Formula	Symmetry	Case	Theory	Remark	Result
gaseous MoCl2(NH2)	-	name: amidodichloromolybdenum	PBE0-D3(BJ)//ωB97X-D3(BJ)	not checked against measurements	vertical ionization energy 8.58 eV; adiabatic ionization energy 8.25 eV; vertical electron affinity 0.87 eV; adiabatic electron affinity 1.45 eV; anion vertical detachment energy 2.65 eV
Si(100) 2×1 with both atoms of every dimer bearing one H, and Br in place of 6.8 H per nm²	-	removal of one surface atom as SiBr4(g), 1.18 nm² cell	RPBE//r²SCAN+rVV10	not checked against measurements; an upper bound	removal energy (at the easiest site found, with any ligands taken from the surface) 4.17 eV
SiMe3(NHSiMe3) adsorbed on hydroxylated bixbyite Y2O3(111), with 3.1 bridging OH per nm²	-	coverage 0.52 per nm², intact	r²SCAN+rVV10	-	deformation energy of the surface 0.05 eV; deformation energy of the adsorbate 0.29 eV; interaction energy of the deformed adsorbate and surface -1.40 eV; nonlocal dispersion term of the adsorption energy -0.60 eV
Sc(cyclo[CCHCHCHCH]) adsorbed on Al/Sc-terminated Al3Sc(111) precovered with 13.8 Al per nm²	-	1.16 nm² cell	optB88-vdW//rev-vdW-DF2	the same calculation in rev-vdW-DF2 missed its lab check on clean surfaces; the surface itself rearranges	formation energy (against Sc(s), CH4(g) and H2(g)) 4.07 eV; change in adsorption energy from the clean surface (positive if weaker) -0.02 eV
product complex of the gas-phase reaction Ru(EtCp)(dmpd) + Si(NH2)4 → Ru(NHSi(NH2)3)(EtCp) + Hdmpd	-	singlet; second reactant: a molecular model of an amino group; surface modeled: silicon nitride; Hdmpd: 2,4-dimethyl-1,3-pentadiene, dmpd: 2,4-dimethylpentadienyl	PW6B95-D3(BJ)//ωB97X-D3(BJ)	not checked against measurements	enthalpy at 298 K relative to the separated reactants 65.0 kJ/mol
Al,Y-codoped polar orthorhombic (Pca2_1) ZrO2 with Al on 6.25% and Y on 6.25% of the cation sites and compensating vacancies on 3.12% of the O sites	-	stress-free, one quasi-random Zr28Al2Y2O62 cell, uniform polarization reversal through the tetragonal structure	r²SCAN+rVV10	not checked against measurements; a more distorted form of the stress-free polar phase is lower; the tetragonal structure is distorted; the reversed state isn't stable	barrier to reach the tetragonal phase 14.8 meV per formula unit
one adsorbed Mo atom on a (111)-oriented Rh substrate compressed by 1.5% along both in-plane directions	-	-	DFT-PBEsol	-	distance to the nearest Rh atom (at its lowest site) 2.28 Å; height above the clean surface's outermost atom (at its lowest site) 1.71 Å; Bader charge (at its lowest site) 0.71 e; magnitude of its Hirshfeld spin moment (at its lowest site) 0.00 μB; energy in the hcp hollow less that in the fcc hollow -0.164 eV
Cu2O(100) with 5.6 bridging OH per nm² (a model of copper's native oxide) versus methylated amorphous SiO2 (a model of SiOCH), with 2.8 Si-CH3 and 1.4 OH per nm²	-	initial uptake of bis(ethylcyclopentadienyl)ruthenium after the inhibitor acetylacetone (enol) (100 Pa; a full layer wherever it stays), precursor at 10 Pa	transition-state theory on optB88-vdW//r²SCAN+rVV10 (no better than guessing on published processes)	r2SCAN+rVV10 missed its lab check on sticking probabilities; first steps on ideal surfaces, not a film's selectivity; one patch of a glass that a learned potential made; the limits are for a further step that takes 1 s or no time; the slab may have a lower form; this approach missed its lab check on selectivity; uptake on SiOCH may be too high; uptake on oxidised Cu may be too low	lower limit of log10 of the uptake rate on oxidised Cu over that on SiOCH (150 °C) -21.0; upper limit of log10 of the uptake rate on oxidised Cu over that on SiOCH (150 °C) -10.8
pair of neutral H and W atoms in vacuum	-	lowest electronic state found, head-on collision, by centre-of-mass energy	scalar-relativistic CCSD(T)	not checked against measurements; lacks spin-orbit coupling, which matters here	distance of closest approach (at 1 eV) 1.194 Å; distance of closest approach (at 3 eV) 1.118 Å; distance of closest approach (at 10 eV) 0.960 Å; distance of closest approach (at 30 eV) 0.762 Å; distance of closest approach (at 100 eV) 0.543 Å
monolayer MoS2, after replacing 8.6 S per nm² by O	-	1.40 nm² cell	rev-vdW-DF2//r²SCAN+rVV10	-	shift of the vacuum level from the unmodified surface (against the potential deep in the slab) 1.01 eV
a-SiO2 functionalized with OH at 4.1 groups/nm²	-	Cl atom (bonded to Nb; Cl-Nb 2.26 Å) of intact adsorbed NbCl5, coverage 0.69 per nm²	HSE06 ΔSCF on r²SCAN+rVV10 geometries	its lab check passed, but had no case like this; one small patch, and a learned potential made the glass; the surface is metastable, as it has a lower form	core-level Cl 2p3/2 binding energy (from the vacuum level of the adsorbate-free surface, calibrated to one measured line) 205.12 eV
the reaction CH2C(O)CHCO* → CH2C(CH)O* + CO* on Ru(0001)	-	-	RPBE//rev-vdW-DF2	not checked against measurements	reaction energy (each species adsorbed separately) -0.34 eV
Ta3B2	P4/mbm	-	DFT-PBEsol	not checked against measurements	squared Drude plasma energy (along a) 19.0 eV²; squared Drude plasma energy (along c) 30.8 eV²
N2H4 + O → NH2NH + OH reaction with all species adsorbed on W(110)	-	-	RPBE//rev-vdW-DF2	not checked against measurements	reaction energy (each species adsorbed separately) 0.07 eV
a-InGaZnO4 (low density, 5.53 g/cc)	-	O atom (bonded to 2 Ga and 1 Zn; 2.73 Å from the defect) at interstitial H (charge -1; as H on metal; nearest metals Ga at 1.5 Å, Ga at 2.5 Å, Ga at 2.6 Å, Zn at 3.2 Å and Ga at 3.4 Å)	DFT-r2SCAN	such values missed their lab check; a learned potential made the glass; usually not the lowest form at this charge; includes a lasting rearrangement of the glass	quadrupole coupling C_Q of ¹⁷O 5.28 MHz; field-gradient asymmetry η 0.41
Ba/F co-substituted rutile TiO2 (1 Ti-site Ba and 2 O-site F per 8 f.u.)	-	lowest arrangement found, stress-free, space group Imm2, the ideal rutile cell's axes a ≤ b	DFT-PBEsol	not checked against measurements; the rutile cell is partly reconstructed	lattice constant a 5.075 Å; lattice constant b 5.075 Å; lattice constant c 2.969 Å; volume per formula unit 37.28 Å³; largest deviation of a cell angle from 90° 12.8 degrees
gaseous RhMeCl	-	name: chloro(methyl)rhodium	PBE0-D3(BJ)//ωB97X-D3(BJ)	not checked against measurements	vertical ionization energy 8.74 eV; adiabatic ionization energy 8.62 eV; vertical electron affinity 1.48 eV; adiabatic electron affinity 2.03 eV; anion vertical detachment energy 2.59 eV
MoBr* + H* → Mo* + HBr* step on the Si-terminated (112) facet of tetragonal MoSi2	-	-	rev-vdW-DF2	this method puts whole depositions too far uphill	reaction energy (each species adsorbed separately) 2.47 eV
ZnCl2 adsorbed on hydroxylated β-Ga2O3(010), with 5.8 terminal OH and 5.8 bridging OH per nm²	-	coverage 0.73 per nm², intact	HSE06-D3//r²SCAN+rVV10	not checked against measurements; partly dissociated, with a bond stretched by over 18%	adsorption energy (negative if bound) -1.99 eV
reaction TaH2(Cp)* → TaH(Cp)* + H* on N-terminated ε-TaN(10-11)	-	-	optB88-vdW//rev-vdW-DF2	the same calculation in rev-vdW-DF2 missed its lab check; the barrier may be too low, as DFT didn't follow the whole path	activation barrier from the adsorbed reactant 0.69 eV
solid NiCl2	R-3m	etch reaction NiCl2(s) + iPrOH(g) → NiCl(OiPr)(g) + HCl(g)	HSE06-D3(BJ)//r²SCAN+rVV10	only r2SCAN+rVV10 has a lab check's verdict	overall reaction energy per atom removed 3.23 eV
Lu-substituted Al0.83Sc0.17N in the rocksalt structure (Lu cation-site fraction 4.17%)	-	stress-free, one quasi-random Al38Sc8Lu2N48 cell	DFT (LDA)	not checked against measurements	lattice constant a 4.134 Å
RhBi2	P2_1/c	r2SCAN structure, axes b < a < c	DFT-HSE06	-	product ρλ of resistivity and mean free path (constant mean free path, from the conductivity's mean over directions) 63.3 ×10⁻¹⁶ Ω m²
Sc-substituted GaN in the rocksalt structure (Sc cation-site fraction 4.17%)	-	stress-free, one quasi-random Ga46Sc2N48 cell	r²SCAN+rVV10	-	effective coordination number of Ga 6.0; mean bond length of Ga 2.108 Å; effective coordination number of Sc 6.0; mean bond length of Sc 2.183 Å; effective coordination number of N 6.0; mean bond length of N 2.110 Å
sphalerite ZnTe	-	point defect In_Zn	DD-RSH-CAM	spin-orbit coupling matters here, and is left out; this method missed its lab check	transition level above valence band (+1/-1) 2.15 eV; transition level below conduction band (+1/-1) 0.66 eV
free-standing (100)-cut membrane of rutile-structured TiO2 (P42/mnm) comprising 6 cationic layers	-	2×2 cell, with 3 × (O replaced by 2 F) on each face per 54 Å² cell	one-shot HSE06 on r²SCAN+rVV10 orbitals and geometries	not checked against measurements; one-shot gaps come out too wide in this compound; the k-mesh can miss a band edge	electron affinity (from the bulk band edge, mean of both faces) 5.33 eV
Ir(111) (clean surface)	-	S atom (bonded to H and C, and to Ir of the surface) of intact adsorbed BuSH, coverage 0.98 per nm²	r²SCAN ΔSCF on r²SCAN+rVV10 geometries	its lab check passed, but had no case like this	core-level S 2p3/2 binding energy (from the Fermi level, calibrated to one measured line) 163.59 eV
gas-phase dissociation AlH3(NEtMe2) → AlH2(NEtMe2) + H	-	-	r²SCAN-D4//ωB97X-D3(BJ)	not checked against measurements	bond dissociation energy at 0 K 3.56 eV
amorphous HfO2 with 6.7 OH per 100 Å² of surface	-	reaction O-H* + Hf(MeCp)2Me2 → O-Hf(MeCp)Me2* + MeCpH (Hf(MeCp)2Me2 = dimethylbis(methylcyclopentadienyl)hafnium) at a full inhibitor layer of (dimethylamino)trimethylsilane (bound by SiMe3(NMe2) + H* → SiC3H9* + C2H7N; 2.5 per nm²), 1.19 nm² cell	rev-vdW-DF2//r²SCAN+rVV10	not checked against measurements; from a constrained structure, not a true saddle; one patch of a glass that a learned potential made	transition-state energy (relative to the separated reactants) 3.28 eV; activation barrier (from the adsorbed state) 3.94 eV; shift of the transition-state energy by the inhibitor (inhibited less uninhibited surface, each at its best site) 3.15 eV
an isolated pair of neutral Ar and Y atoms	-	lowest electronic state found, relative to the separate atoms	scalar-relativistic r²SCAN	not checked against measurements	interaction energy (1.2 Å apart) 65.06 eV; interaction energy (1.3 Å apart) 45.33 eV; interaction energy (1.4 Å apart) 31.79 eV; interaction energy (1.5 Å apart) 22.39 eV; interaction energy (1.6 Å apart) 15.76 eV; interaction energy (1.8 Å apart) 7.720 eV
gaseous WMe6	-	name: hexamethyltungsten	r²SCAN-D4//ωB97X-D3(BJ)	not checked against measurements	vertical ionization energy 8.25 eV; adiabatic ionization energy (the cation is rearranged) 5.88 eV; vertical electron affinity 0.88 eV; adiabatic electron affinity 1.40 eV; anion vertical detachment energy 1.52 eV
amorphous 2:2:1 indium-gallium-zinc oxide	-	O atom (bonded to 2 In and 1 Ga at 1.85 to 2.17 Å), defect-free, quenched sample 4	HSE06 on r²SCAN geometries	such values missed their lab check; a learned potential made the glass	quadrupole coupling C_Q of ¹⁷O 5.43 MHz